## tetragonal TbSc₄S₅ (I4/m, #87)
linear response in PBEsol results
total EPC strength: 0.79